Computed values

## sublimation 1/2 V2(OiPr)8(s) → VC12H28O4(g), molecular solid, space group: P-1, formula units per primitive cell: 1
r2SCAN-D4//rev-vdW-DF2 results
remark: the same calculation in rev-vdW-DF2 missed its lab check on differences between like compounds
static sublimation energy (no vibrations): 115.6 kJ/mol
sublimation enthalpy at 298 K: 111.2 kJ/mol

## solid Hf(C15H39N4Si3)(Me) (C15H39N4Si3 has SMILES C[Si](C)(C)[N-]CCN(CC[N-][Si](C)(C)C)CC[N-][Si](C)(C)C), molecular crystal, space group Pbca, 8 formula units per primitive cell, hypothetical packing copied from the Zr analogue
r2SCAN+rVV10//rev-vdW-DF2 results
remark: the same calculation in rev-vdW-DF2 missed its lab check on differences between like compounds
static sublimation energy (no vibrations): 124.5 kJ/mol
sublimation enthalpy at 298 K (estimated as the static energy minus 2RT): 119.6 kJ/mol